First-principles data

Crystal; Symmetry; System; Method; Remark; Result
hexagonal Ti4SnBiN2; No. 187; Sb_Bi, 1/4 substitution; PBEsol; -; D(E) averaged from about 0.4 eV below to about 0.4 eV above EF 0.589 states/eV per atom
orthorhombic Ca2CdAs2; No. 36; -; GAM; doubtful: it includes the strain energy of another functional's geometry; heat of formation -0.49 eV per atom
cubic SrCaSn; No. 216; -; PBEsol; -; heat of formation -0.62 eV per atom
Ta3AlC2; P63/mmc; Na substituting for Ta (3-fold site), 1 in 24; PBEsol; -; energy of substitution 3.44 eV
tetragonal WO3; No. 113; Fe_W, 1/8 substitution; PBEsol; -; "net spin magnetisation per cell 3.999 Bohr magnetons; maximum atom-resolved spin moment 1.742 Bohr magnetons"
hexagonal Rb3OI; No. 194; -; r2SCAN; -; V/N 36.7 A^3/atom
monoclinic CuHg2GaTe2S2; No. 5; -; SevenNet-0 (machine-learned potential); -; bulk modulus B 44 GPa
orthorhombic In2AlN2As (100) surface; No. 44; 9.2 Å thick layer; LDA; -; calculated direct gap Eg,dir 0.672 eV